Calculated properties

Ag2BiGaS4 [I-42m, tetragonal]
functional: MVS
CBM effective mass: 0.65 m0